According to PET-OMat-S (machine-learned potential), the (11-20) surface of ZrNbN2 [P-6m2] (4.6 Å film) has a surface energy σ of 2.1 J/m^2.
According to PBE+D3(BJ)+U, the (11-20) surface of LuCuNI [P3m1] (7.4 Å film) (remark: doubtful: it includes the strain energy of another functional's geometry) has a surface energy σ of 0.9 J/m^2.
According to DFT (PBE), orthorhombic Cd2PbS3(100) surface [Imm2] (8.4 Å film) (remark: doubtful: it includes the strain energy of another functional's geometry) has a surface energy σ of 0.2 J/m^2.
At the PBEsol+D3(BJ) level, rhombohedral PbSiGe2(11-20) surface [R3m] (8.3 Å film) (remark: doubtful: it includes the strain energy of another functional's geometry) shows a surface energy σ of 0.9 J/m^2.
At the PBE+D3(BJ) level, monoclinic SnInAg(010) surface [Cm] (10.6 Å film) (remark: doubtful: it includes the strain energy of another functional's geometry) shows a surface energy σ of 0.8 J/m^2.
At the DFT (LDA) level, the (010) surface of BiSeI [Pnma] (6.3 Å film) (remark: doubtful: it includes the strain energy of another functional's geometry) shows a surface energy σ of 0.5 J/m^2.
According to SevenNet-l3i5 (machine-learned potential), the (110) surface of rock-salt ScN [Fm-3m] (6.4 Å film) has a surface energy σ of 2.4 J/m^2.
At the PET-OMat-S+D3(BJ) (machine-learned potential) level, rhombohedral Zn2MgS3(11-20) surface [R3m] (7.7 Å film) shows a surface energy σ of 0.7 J/m^2.
At the RPBE level, orthorhombic CoTiSi(100) surface [Pnma] (12.2 Å film) (remark: doubtful: it includes the strain energy of another functional's geometry) shows a surface energy σ of 2.5 J/m^2.
According to MEAM (force field), trigonal Ni2Pd(11-20) surface [P-3m1] (4.0 Å film) has a surface energy σ of 1.7 J/m^2.
At the r2SCAN+rVV10 level, tetragonal SnZnSb2(110) surface [I-42d] (4.4 Å film) (remark: doubtful: it includes the strain energy of another functional's geometry) shows a surface energy σ of 0.6 J/m^2.
At the DFT (PBEsol) level, rhombohedral Ba2P(10-11) surface [R-3m] (15.6 Å film) shows a surface energy σ of 0.4 J/m^2.
At the DFT (PBEsol) level, the (101) surface of MoCo [P4/mmm] (8.5 Å film) shows a surface energy σ of 3.0 J/m^2.
According to PET-MAD-S 1.6 (machine-learned potential), cubic Li2S(110) surface (6.0 Å film) has a surface energy σ of 0.6 J/m^2.
At the MACE-MPA-0 (machine-learned potential) level, trigonal Zn2MgCd3O6(10-10) surface [P31m] (15.2 Å film) shows a surface energy σ of 0.6 J/m^2.
At the MACE-MPA-0 (machine-learned potential) level, monoclinic GeSi2N4(010) surface [P2_1/m] (5.9 Å film) shows a surface energy σ of 2.2 J/m^2.